Calculations on a (010)-oriented surface of monoclinic Ba₂SiO₄ in P2₁/m (8.5 Å thick layer) with HLE16 yield a calculated energy gap of 4.52 eV.
With HSE12s, we obtain for a sheet of orthorhombic At in Cmce (1 ML) an electron affinity χ of 4.83 eV.